AlGa₂PdSc₃Ge₂ (No. 38) | DFT-r2SCAN | lightness in the CIE L*a*b* color space 77 | CIELAB red-green coordinate a* 1 | b* -1 | CIELAB chroma C* 1
NpCl₂F₅ (No. 2) | r2SCAN+rVV10 | enthalpy of formation -2.70 eV/atom